DFT results

When BaSrCrTaO<sub>6</sub> (F-43m) is calculated with HSE12 (remark: not the ground state), the net magnetic moment is 0.30 μB per atom.
When zinc titanium nitride (ZnTiN<sub>2</sub>) (I-42d) (sheared by +2.25% between the [001] and [100] axes) is calculated with r²SCAN, the lowest optical phonon at the zone centre (negative if imaginary) is 157.8 cm⁻¹, the mean electronic relative permittivity is 7.410 and the long-wavelength refractive index (mean over directions) is 2.722.
We ran r²SCAN on LaIrZn (P-6m2) and found that its lowest optical phonon at the zone centre (negative if imaginary) is 60.83 cm⁻¹.
When HfSi<sub>3</sub>O<sub>8</sub> (C2/m) is calculated with revTPSS, the calculated band gap is 3.58 eV.
We ran HSE on V<sub>3</sub>Mo<sub>3</sub>Ni<sub>2</sub> (R32) (remark: doubtful: the cell isn't fully relaxed) and found that its volume is 13.4 Å³ per atom.
When Na2PtO2 (P-3m1) (on the lattice of Na2NiO2) is calculated with r²SCAN (remark: without LO-TO splitting), the highest zone-center phonon frequency is 447 cm⁻¹.
When WC-type molybdenum mononitride is calculated with N12, the density of states within about 0.2 eV of the Fermi level is 0.549 states/eV per atom and the mean Fermi velocity is 6.208 10⁵ m/s.
When In2Ge2S7 (C2/m) is calculated with HSE (remark: doubtful: it relaxed to a cell whose proportions differ from the given one's by over 8%), the calculated smallest direct gap is 1.126 eV and the hole mass (harmonic mean over directions) is 0.317 m_e.
When PtNi<sub>2</sub>Ga (P4/mmm) is calculated with LDA, the density of states within about 0.2 eV of the Fermi level is 0.991 states/eV per atom, the mean Fermi velocity is 2.448 10⁵ m/s, the spin polarisation near the Fermi level is -21.26 % and the largest spin moment on one atom is 0.248 μB.
We ran vdW-DF3-opt1 on MgPb<sub>2</sub>SnSe<sub>2</sub>S<sub>2</sub> (P2/m) (remark: doubtful: the cell and its end members may not have kept one structure) and found that its energy of mixing from MgPb2SnS4 and MgPb2SnSe4 in the P2/m structure is 18.63 meV/atom.
When magnesium germanium nitride (MgGeN<sub>2</sub>) (R3m) is calculated with GGA-PBEsol, the lowest optical phonon at the zone centre (negative if imaginary) is 150.7 cm⁻¹.
We ran HSE on Nb<sub>3</sub>B<sub>2</sub> (P4/mbm) (with the lattice vectors of V<sub>3</sub>B<sub>2</sub>) and found that its calculated band gap is 0.00 eV.
When Ba<sub>3</sub>CdN<sub>2</sub>O (P4/mmm) is calculated with OFR2 (remark: doubtful), the hole mass (harmonic mean over directions) is 0.634 m_e.
When InAl5P6 (C222) (on the lattice of InAl5As6) is calculated with HSE, the calculated band gap is 2.46 eV.
We ran PBEsol+U on MgZnZr<sub>6</sub>O<sub>2</sub> (Fm-3m) and found that its calculated band gap is 0.00 eV.
We ran vdW-DF3-opt1 on A15 vanadium-gallium and found that its volume is 13.2 Å³ per atom.